Compound	System	Theory	Remark	Result
bare TiN(100) surface	surface Ti atom (bonded to 5 N, and to Cl of the adsorbate; level with the adsorbate-free surface's top heavy atom; one of 4 alike) beside intact adsorbed MoCl5, adsorbed at a surface density of 0.86 × 10¹⁴ per cm²	r²SCAN+rVV10	may be in another magnetic state	shortest bond length Ti-N 2.10 Å; longest bond length Ti-N 2.16 Å; bond length Ti-Cl (to the adsorbate) 2.43 Å
bare Ru(0001) surface	Ti atom (bonded to 4 N, and to Ru of the surface) of intact adsorbed Ti(NMe2)4, adsorbed at a surface density of 0.99 × 10¹⁴ per cm²	r²SCAN+rVV10	-	shortest bond length Ti-N 1.98 Å; longest bond length Ti-N 2.07 Å; bond length Ti-Ru (to the surface) 2.77 Å; height above the adsorbate-free surface's top heavy atom 2.4 Å
(101) face of alpha-cristobalite SiO2 carrying 4.9 hydroxyls per square nanometre as single silanols	Ti atom (in C12H33N4Ti; bonded to 4 N, and to O of the surface) of reacted Ti(NEtMe)4 (turned into C12H33N4Ti (with H from the slab, on O)), adsorbed at a surface density of 0.61 × 10¹⁴ per cm²	r²SCAN+rVV10	other products may be lower	shortest bond length Ti-N 1.90 Å; longest bond length Ti-N 2.28 Å; bond length Ti-O (to the surface) 1.99 Å; height above the adsorbate-free surface's top heavy atom 1.9 Å
amorphous Ta2O5 with 4.7 OH per nm²	Ti atom (in C6H18N3Ti; bonded to 3 N, and to 3 O of the surface) of the adsorbed product of the step O-H* + Ti(NMe2)4 → O-Ti(NMe2)3* + HNMe2, coverage 0.79 per nm²	r²SCAN+rVV10	one small patch, and a learned potential made the glass; the surface is metastable, as it has a lower form; the product may have lower forms	shortest bond length Ti-N 1.93 Å; longest bond length Ti-N 1.98 Å; shortest bond length Ti-O (to the surface) 2.08 Å; longest bond length Ti-O (to the surface) 2.66 Å; height above the adsorbate-free surface's top heavy atom -0.2 Å